Compound, Case, Method, Remark, Bond dissociation energy (BDE) at 0 K [eV]
gas-phase dissociation EtOH → OEt + H, parent molecule: ethanol, PBE0-D3(BJ)//ωB97X-D3(BJ), not checked against measurements; a structure keeps a stray imaginary mode, 4.16
the gas-phase dissociation Hf(OtBu)3 → Hf(OtBu)2 + OtBu, -, B2GP-PLYP-D3(BJ)//ωB97X-D3(BJ), not checked against measurements, 5.05
gas-phase dissociation B(vinyl)3 → B(vinyl)2 + C2H3, -, ωB97M-V//ωB97X-D3(BJ), not checked against measurements, 4.60
gas-phase dissociation dmap → CH2NMe2 + MeCHO, parent molecule: 1-dimethylamino-2-propoxyl radical, PBE0-D3(BJ)//ωB97X-D3(BJ), not checked against measurements, 0.13
the gas-phase dissociation SnCl3(SMe) → SnCl3 + SMe, -, r²SCAN-D4//ωB97X-D3(BJ), not checked against measurements, 2.57
gas-phase dissociation Ti(allyl)Cl3 → TiCl3 + allyl, -, ωB97M-V//ωB97X-D3(BJ), not checked against measurements, 1.64
reaction PtOBr(g) → PtO(g) + Br(g), -, ωB97M-V//ωB97X-D3(BJ), not checked against measurements; a ground state's spin is unsure; spin-contaminated, 2.75
the gas-phase dissociation V(CF3)Cl3 → VCl3 + CF3, -, B2GP-PLYP-D3(BJ)//ωB97X-D3(BJ), not checked against measurements, 1.75
gas-phase dissociation SiF2(OSiMe3) → SiF(OSiMe3) + F, -, B2GP-PLYP-D3(BJ)//ωB97X-D3(BJ), not checked against measurements, 4.59
the gas-phase dissociation Ga(OAc)3 → Ga(OAc)2 + OAc, -, PBE0-D3(BJ)//ωB97X-D3(BJ), not checked against measurements, 4.35
gas-phase dissociation SiH(NMe2)3 → SiH(NMe2)2 + NMe2, -, ωB97M-V//ωB97X-D3(BJ), not checked against measurements, 4.20
gas-phase dissociation HfCl2(OiPr) → HfCl(OiPr) + Cl, -, r²SCAN-D4//ωB97X-D3(BJ), not checked against measurements; the spin-orbit correction may lower a closed shell slightly too much, 5.44